First-principles data

Within DD-r2SCANH with spin-orbit coupling, Ca2GeO4 (Pnma) is found to have a calculated electronic band gap of 7.24 eV.

Sc3AlO6 (R-3) was studied in HSE, where its calculated electronic band gap equals 6.29 eV.

Within HSE, chalcopyrite GaAs0.5P0.5 (I-42d) is found to have a calculated electronic band gap of 2.06 eV. In experiments on GaAs0.5P0.5 (alloy, F-43m), the band gap is 2.05 eV.

Within r2SCAN+rVV10, Zr2(CN2)N2 (P-3m1) is found to have a calculated electronic band gap of 2.33 eV.

BaPdHg2 (Cmcm) was studied in r²SCAN, where its calculated electronic band gap equals 0.00 eV.

Within r²SCAN, CuZn2GaTe4 (Pmn2_1) is found to have a calculated electronic band gap of 1.20 eV.

Within r²SCAN, MgGeP2 (P4_12_12) is found to have a calculated electronic band gap of 1.39 eV. As measured, MgGeP2 (sphalerite, F-43m) has a band gap of 2.0 eV.

YCuS2 (P2_12_12_1) was studied in HSE, where its calculated electronic band gap equals 2.09 eV.

Lu2Se3 (C2/m) was studied in HSE, where its calculated electronic band gap equals 1.31 eV.

Within HSE, K2W3Mo3Se6 (P31m) is found to have a calculated electronic band gap of 0.63 eV.

Within GGA-PBE, LaPt3 (R-3m) is found to have a calculated electronic band gap of 0.00 eV.

PbThF6 (Pmn2_1) was studied in r2SCAN+rVV10, where its calculated electronic band gap equals 5.97 eV.

SrCd2TeO6 (Pc) was studied in HSE, where its calculated electronic band gap equals 2.88 eV.

Within GGA-PBE, LiMgCl3 (Cmc21) is found to have a calculated electronic band gap of 4.97 eV.

Within HSE, CrThSe3 (Pnma) is found to have a calculated electronic band gap of 1.61 eV.

Within HSE, TlLu6Sc5O18 (Cm) is found to have a calculated electronic band gap of 4.18 eV.